Crystal; Space group; Case; Functional; Remark; Result
wurtzite InN; P63mc; Li substituting for In, 1 in 18; r2SCAN+D3(BJ)-ATM; -; substitutional energy 3.01 eV
Ag7Cu2; P-1; -; PBEsol; -; volume per atom 15.5 Å^3/atom
PtGeS2Se; C2/m; neutral S vacancy (2-fold site), 30-atom cell, from the pure elements; HSE06; doubtful: it includes the strain energy of another functional's geometry; formation energy E_f 2.09 eV
rhombohedral Al3InP2Sb2; R3m, No. 160; (11-20) surface, thickness t = 6.3 Å; N12-SX; -; valence band maximum below the vacuum level 5.32 eV
hexagonal Al3Pd2PtZr3; P-62m, No. 189; (10-10) surface, thickness t = 17.9 Å; r²SCAN; -; surface energy γ 1.99 J m-2
CoMnS3; P21/m; (100) surface, 11.3 Å film; PBEsol; -; "mean distance to the closest neighbouring atom 2.208 angstrom; z_max − z_min of the slab's atomic positions 10.74 angstrom; smallest interatomic separation 2.151 angstrom"
trigonal Al6In2AsSb7; P3m1, No. 156; neutral antimony vacancy (site 5 of 7), 48 atoms/cell; r²SCAN; -; "average nearest-neighbor outward relaxation at the defect site -0.376 angstrom; maximum host-atom displacement 0.656 angstrom"
orthorhombic AgYBaSSe2; Cmcm, No. 63; -; MS0; -; CBM effective mass 0.62 m_0
CaZr3N4; P63/mmc; neutral Zr vacancy (site 2 of 2), 48-atom cell; r2SCAN+SOC; -; near-Fermi-level density of states (DOS, window half-width ≈ 0.4 eV) 0.205 states/eV per atom
hexagonal AlCu2Ti; P6_3/mmc, No. 194; (10-10) surface, thickness t = 3.5 Å; r²SCAN; -; "mean distance to the closest neighbouring atom 2.452 angstrom; z_max − z_min of the slab's atomic positions 2.896 angstrom; smallest interatomic separation 2.402 angstrom"
tetragonal Pd2Pt3; I4/mmm, No. 139; -; r2SCAN+SOC; -; near-Fermi-level density of states (DOS, window half-width ≈ 0.2 eV) 1.611 states/eV per atom
tetragonal NbRuO4; I4_1md, No. 109; (110) surface, thickness t = 9.6 Å; PBEsol; -; "near-Fermi-level density of states (DOS, window half-width ≈ 0.2 eV) 0.408 states/eV per atom; spin polarization around the Fermi energy -6.31 %; maximum spin magnetic moment on a single atom 0.533 μ_B"
cubic AlTa3; Pm-3n, No. 223; -; PBEsol; -; near-Fermi-level density of states (DOS, window half-width ≈ 0.4 eV) 1.176 states/eV per atom
Sc3In3TiSe8; R-3m; Cd substituting for In, 1 in 6; r²SCAN; -; calculated energy of the lowest unoccupied state relative to the highest occupied state 0.000 eV
monoclinic K5CsH4F2; C2/m, No. 12; -; HSE06; -; formation enthalpy -1.05 eV/atom
tetragonal Al4Ir5W; P4/mmm, No. 123; (101) surface, thickness t = 11.4 Å; r2SCAN+D3(BJ)+SOC; doubtful: it includes the strain energy of another functional's geometry; surface energy γ 3.40 J m-2